DFT results

DFT-PBEsol gives tetragonal B2NP (I-42d, tetragonal) ((110) in-plane biaxial strain of +1%) a lattice strain perpendicular to the (110) planes of -0.273 %.
DFT-PBEsol predicts that B11 CuTi ((110) in-plane biaxial strain of -3.6%) has a lattice strain perpendicular to the (110) planes of 2.466 %.
DFT-PBEsol gives InGaN2 (P-4m2) (-1% biaxial strain in the (110) plane) a lattice strain perpendicular to the (110) planes of 1.204 %.
DFT-r2SCAN predicts that β-cristobalite silica (I-42d, tetragonal) ((110) in-plane biaxial strain of -3%) (remark: doubtful) has a lattice strain perpendicular to the (110) planes of 0.413 %.